Calculated properties

Within HSE06+D3(BJ)//r2SCAN+rVV10, a single Ge adatom on Si(111), with one Cl on each top Si atom (remark: not checked against measurements; the adatom is metastable, as it's lower once it enters or rearranges the surface; D3's coefficients switch near this geometry) is found to have an atomic adsorption energy with respect to the isolated atom (negative means binding) of -1.096 eV.
Hf_1 on W(211) was studied in r2SCAN+rVV10 (remark: this method missed its lab check on metal adatoms; the program warned about an electronic state; the slab's magnetism may be an artefact), where its atomic adsorption energy with respect to the isolated atom (negative means binding) equals -7.359 eV.